## Al5Ge (space group Cmmm)
WC results
remark: doubtful: it includes the strain energy of another functional's geometry
formation energy from the elements: 0.0 eV per atom

## Ge2NiCl6 (space group P-3, no. 147)
LDA results
formation energy from the elements: -0.9 eV per atom

## SrPb3S4 (space group R-3m, no. 166)
GGA-PBEsol results
formation energy from the elements: -1.0 eV per atom

## In2CuO4 (space group P4/ncc)
GGA-PBEsol results
remark: not the ground state
formation energy from the elements: -1.3 eV per atom

## Zn3STe2 (space group P-3m1, no. 164)
r²SCAN results
formation energy from the elements: -0.3 eV per atom

## BaLa2Ag3 (space group P4/mmm, no. 123)
r²SCAN results
formation energy from the elements: -0.2 eV per atom

## MoRh (space group Cmmm, no. 65)
TM results
formation energy from the elements: -0.2 eV per atom

## MgHgS2 (space group P3m1, no. 156)
WC results
formation energy from the elements: -0.9 eV per atom

## PbZnSSe (space group P3m1, no. 156)
GGA-PBEsol results
formation energy from the elements: -0.6 eV per atom

## NbTe2Cl2 (space group C2/m, no. 12)
HSE06+D3(BJ) results
formation energy from the elements: -0.8 eV per atom

## Nb5CN4 (space group P-6m2)
vdW-DF-cx results
formation energy from the elements: -1.4 eV per atom

## SrCdO2 (space group P3_121, no. 152)
MACE-MPA-0 (machine-learned potential) results
formation energy from the elements: -1.9 eV per atom

## wurtzite BeO (space group P63mc)
MACE-MPA-0 (machine-learned potential) results
formation energy from the elements: -2.9 eV per atom
measured: formation enthalpy = -145.4 kcal/mol, or -3.153 eV/atom (α, 298 K)

## Sn3Se2Te (space group P2_1/m, no. 11)
WC results
remark: doubtful: it includes the strain energy of another functional's geometry
formation energy from the elements: -0.4 eV per atom

## TaAuPtNi (space group I-4m2)
PET-OMat-S (machine-learned potential) results
formation energy from the elements: -0.3 eV per atom

## ScAl3Ir4 (space group Im-3m, no. 229)
PET-OMAD-S (machine-learned potential) results
formation energy from the elements: -1.0 eV per atom

## LaTlOSe2 (space group Aem2)
HSE results
formation energy from the elements: -1.7 eV per atom

## Cu3BiSe4 (space group I-42m, no. 121)
r²SCAN results
formation energy from the elements: -0.2 eV per atom

## VMoP2 (space group Pmm2, no. 25), 3 + 3 superlattice
r²SCAN results
formation energy from the elements: -0.8 eV per atom

## Nb2TiSnS8 (space group P-1, no. 2)
rVV10 results
formation energy from the elements: -1.0 eV per atom

## Ta2SiGe3 (space group Cm, no. 8)
PET-OMAD-S (machine-learned potential) results
formation energy from the elements: -0.3 eV per atom

## Au2Al2Se3S (space group Pm, no. 6)
rVV10 results
formation energy from the elements: -0.6 eV per atom

## Sc3N2S (space group Immm, no. 71)
TPSS results
remark: doubtful: it includes the strain energy of another functional's geometry
formation energy from the elements: -1.9 eV per atom

## CaCu2Sn (space group P4/mmm)
r2SCAN+SOC results
formation energy from the elements: 0.0 eV per atom